Calculated properties

- monoclinic Sc5Ni in C2/m, no. 12: DFT (r2SCAN) field gradient Vzz (Ni) 3.00 ×10²¹ V/m², field gradient's asymmetry (Ni) 0.66, quadrupole coupling size (Ni) 11.8 MHz, highest NQR line (Ni) 6.30 MHz